Calculated properties

At the LDA+U level, CaNiO2 (space group P4/mmm) shows a conduction-band effective mass of 1.09 m_e. At the hybrid DFT (HSE06) level, Cd2MgSSe2 (space group Cm) shows a conduction-band effective mass of 0.17 m_e. At the r2SCAN+rVV10 level, FeNb2S6 (space group Cm) (-1.6% uniaxial strain along [010]) (remark: doubtful) shows a conduction-band effective mass of 0.96 m_e. At the r2SCAN+rVV10 level, BS (space group Fmm2) (on the lattice of BSe) shows a conduction-band effective mass of 0.42 m_e. At the BEEF-vdW level, CdCu2Ga2S6Zn (space group P1) (-1.2% biaxial strain in the (001) plane) shows a conduction-band effective mass of 0.14 m_e. According to DFT (r2SCAN), HfO8Ti3 (space group C2/m) (remark: doubtful) has a conduction-band effective mass of 1.00 m_e. At the vdW-DF2 level, AlO6ScY2 (space group C2/m) shows a conduction-band effective mass of 0.93 m_e. At the DFT (PBEsol) level, NaPbCoH6 (space group F-43m) shows a conduction-band effective mass of 0.57 m_e.